A tungsten substitutional on titanium (10-fold site) in tetragonal Ti3Cu4 in #139 (1 out of 15) was studied in DFT-HSE06 (remark: doubtful), where its net magnetic moment of the simulation cell (spin only) equals 1.332 μ_B.
tetragonal TiVZn4 in #123 was studied in MACE-MPA-0 (machine-learned potential), where its bulk modulus B_0 equals 102 GPa.
hexagonal IrAl6Si2 in #189 was studied in PET-OMat-S (machine-learned potential), where its single-crystal elastic constant C44 equals 20.23 GPa, its Voigt-Reuss-Hill Poisson ratio ν_VRH equals 0.376, its polycrystalline P-wave velocity equals 5.272 km/s, its isotropic aggregate V_S equals 2.347 km/s and its Debye temperature Θ_D from the average sound velocity equals 311.6 K.
Within PET-MAD-S 1.6+D3(BJ) (machine-learned potential), a (11-20) slab of trigonal ordered LiBa0.5Sr0.5Sb in #164 (t_film = 12.1 Å) is found to have a surface energy per unit area of 0.78 J/m².